Formula  Case  Functional  Remark  Result
adsorbed SiCl₄ on amorphous Al₂O₃ at an OH coverage of 7.2 groups per nm²  coverage 0.90 per nm², intact  r2SCAN+rVV10  not checked against measurements; one small patch, and a learned potential made the glass; the surface is metastable, as it has a lower form; a bond of the surface opens  adsorption energy (negative if bound) -0.85 eV
W(CO)₆ on fluorinated monoclinic ZrO₂(1̄11) with 18.0 F/nm²  coverage 0.75 per nm², intact  rev-vdW-DF2//r2SCAN+rVV10  not checked against measurements; the surface is metastable, as it has a lower form; a bond of the surface opens  adsorption energy (negative if bound) -0.48 eV
ethylene glycol adsorbed on bare Cu(111)  coverage 1.14 per nm², intact  r2SCAN+rVV10  this method missed its lab check  adsorption energy (negative if bound) -0.81 eV
HfCl₄ on clean anatase TiO₂(001)  coverage 0.78 per nm², intact  rev-vdW-DF2//r2SCAN+rVV10  not checked against measurements; the real surface's reconstruction is left out; a bond of the surface opens  adsorption energy (negative if bound) -3.45 eV
NO adsorbed on a free sheet of graphene  coverage 0.77 per nm², intact  r2SCAN+rVV10  not checked against measurements  adsorption energy (negative if bound) -0.16 eV
ethyl mercaptan (C2H5SH) on a bare (110)-oriented NiAl substrate  coverage 1.08 per nm², intact  r2SCAN+rVV10  this method missed its lab check  adsorption energy (negative if bound) -0.82 eV
H₂ on the bare cobalt (0001) surface  coverage 1.19 per nm², intact  r2SCAN+rVV10  this method missed its lab check; partly dissociated, with a bond stretched by over 18%; at best metastable, as a reacted form is lower in r2SCAN+rVV10  adsorption energy (negative if bound) -0.33 eV
CO adsorbed on Cl-terminated Si(100)-(2×1) with one Cl per dimer atom  coverage 0.85 per nm², intact  rev-vdW-DF2//r2SCAN+rVV10  not checked against measurements  adsorption energy (negative if bound) -0.09 eV
ZnEt2 adsorbed on fluorinated monoclinic HfO2(001), with 7.6 bridging F per nm²  coverage 0.95 per nm², intact  ωB97M-V//r2SCAN+rVV10  not checked against measurements; one of several forms of this termination; the surface is metastable, as it has a lower form  adsorption energy (negative if bound) -1.31 eV
trisilylamine adsorbed on dried amorphous SiO2, with strained, exposed Si and 1.4 free OH per nm²  coverage 0.69 per nm², intact  rev-vdW-DF2//r2SCAN+rVV10  the same calculation in r2SCAN+rVV10 missed its lab check; one small patch, and a learned potential made the glass; the surface is metastable, as it has a lower form; at best metastable, as a reacted form is lower in r2SCAN+rVV10  adsorption energy (negative if bound) -1.18 eV
WOCl₄ on Ru(0001) with every fcc hollow filled by H  coverage 0.99 per nm², intact  r2SCAN+rVV10  not checked against measurements  adsorption energy (negative if bound) -0.72 eV
HfCl₄ on the clean rutile SnO₂(110) surface  coverage 0.78 per nm², intact  HSE06-D3//r2SCAN+rVV10  not checked against measurements; partly dissociated, with a bond stretched by over 18%; depends on the slab's thickness; at best metastable, as a reacted form is lower in r2SCAN+rVV10  adsorption energy (negative if bound) -3.46 eV
Me2AlCl on Cl-terminated Ge(111) (one Cl per top-layer Ge atom)  coverage 0.80 per nm², intact  r2SCAN+rVV10  not checked against measurements; counts from the monomer, though the vapour can be largely dimers  adsorption energy (negative if bound) -0.38 eV
CH3 adsorbed on bare Rh(111)  coverage 1.01 per nm², intact  r2SCAN+rVV10  this method missed its lab check  adsorption energy (negative if bound) -2.11 eV
SiI3CH3 adsorbed on Si-terminated C54-TiSi2(111)  -  optB88-vdW//rev-vdW-DF2  the same calculation in rev-vdW-DF2 missed its lab check  adsorption energy (negative if bound) -0.77 eV; formation energy (against CH4(g), SiH4(g), HI(g) and H2(g)) -2.78 eV
GaMe3 adsorbed on a free monolayer of MoS2  coverage 0.72 per nm², intact  RPA+rSE@PBEsol//r2SCAN+rVV10  not checked against measurements  adsorption energy (negative if bound) -0.50 eV
BCl₃/a-Si₃N₄ (4.3 NH₂ nm⁻², 4.3 NH nm⁻²)  coverage 0.86 per nm², intact  rev-vdW-DF2//r2SCAN+rVV10  not checked against measurements; one small patch, and a learned potential made the glass; the surface is metastable, as it has a lower form  adsorption energy (negative if bound) -1.68 eV
CF₃COOH on the bare tungsten (110) surface  coverage 0.88 per nm², intact  vdW-DF2  the same calculation in r2SCAN+rVV10 missed its lab check  adsorption energy (negative if bound) -1.64 eV
MoOCl4 adsorbed on Mo(110) precovered with 23.2 B per nm²  1.12 nm² cell  optB88-vdW//rev-vdW-DF2  the same calculation in rev-vdW-DF2 missed its lab check on clean surfaces; an adsorbed state may be short-lived  adsorption energy (negative if bound) -2.13 eV
SiH₄ on bare h-La₂O₃(0001)  coverage 0.83 per nm², intact  rev-vdW-DF2//r2SCAN+rVV10  not checked against measurements  adsorption energy (negative if bound) -0.35 eV
CHF₃ adsorbate on TiN(111) capped with a saturated NH layer in place of the next N layer  coverage 1.08 per nm², intact  vdW-DF2  not checked against measurements; an idealized termination  adsorption energy (negative if bound) -0.25 eV
H₂/NiSi(111) with mixed Ni/Si termination  -  optB88-vdW//rev-vdW-DF2  the same calculation in rev-vdW-DF2 missed its lab check  adsorption energy (negative if bound) -0.08 eV
H₂ adsorbed on CsCl-type RuSi(110) with Ru/Si termination  -  rev-vdW-DF2  this method missed its lab check  adsorption energy (negative if bound) -0.35 eV
TiCl₄ on 2×1-reconstructed Si₀.₅Ge₀.₅(100) with both atoms of each dimer capped by one H  coverage 0.82 per nm², intact  RPBE-D3//r2SCAN+rVV10  not checked against measurements; one random arrangement of the alloy  adsorption energy (negative if bound) -0.45 eV
HCl adsorbed on an aluminum-terminated RuAl(100) slab precovered with 20.5 oxygen atoms per nm²  1.07 nm² cell  r2SCAN+rVV10//rev-vdW-DF2  the same calculation in rev-vdW-DF2 missed its lab check on clean surfaces; the surface itself rearranges; the layer has a lower arrangement that the search missed; may include a further rebuilding of the surface  adsorption energy (negative if bound) -0.47 eV; change in adsorption energy from the clean surface (positive if weaker) -0.17 eV
H₂O on fluorinated bixbyite Y₂O₃(111) (3.1 bridging F/nm²)  coverage 0.52 per nm², intact  RPA+rSE@PBEsol//r2SCAN+rVV10  not checked against measurements  adsorption energy (negative if bound) -1.04 eV
RuCp2 adsorbed on hydroxylated wurtzite ZnO(0001), with 5.6 bridging OH per nm²  coverage 0.92 per nm², intact  RPBE-D3//r2SCAN+rVV10  not checked against measurements; the slab has an unscreened polarization field  adsorption energy (negative if bound) -0.82 eV
W(NtBu)2(NMe2)2 adsorbed on a free monolayer of h-BN  coverage 0.74 per nm², intact  ωB97M-V//r2SCAN+rVV10  not checked against measurements  adsorption energy (negative if bound) -0.94 eV
O adatom on clean Al(111)  coverage 0.91 per nm²  rev-vdW-DF2  the same calculation in r2SCAN+rVV10 missed its lab check  adsorption energy (negative if bound) -7.63 eV; adsorption energy (against half a free O2 molecule) -4.55 eV
atomic I adsorbed on Sc/Si-terminated ScSi(010) (axes c < a < b)  -  r2SCAN+rVV10//rev-vdW-DF2  the same calculation in rev-vdW-DF2 missed its lab check; the program warned about an electronic state  adsorption energy (negative if bound) -3.99 eV; formation energy (against HI(g) and H2(g)) -2.90 eV
SiH2(NHtBu)2 adsorbed on amorphous InGaZnO4 with 6.9 OH per nm²  coverage 0.43 per nm², intact  HSE06-D3//r2SCAN+rVV10  not checked against measurements; one small patch, and a learned potential made the glass; the surface is metastable, as it has a lower form; a bond of the surface opens  adsorption energy (negative if bound) -1.68 eV
Ta(NMe2)5 adsorbed on 4H-SiC(0001), with one OH on each top Si atom  coverage 1.02 per nm², intact  RPBE-D3//r2SCAN+rVV10  not checked against measurements; an idealized termination  adsorption energy (negative if bound) -0.76 eV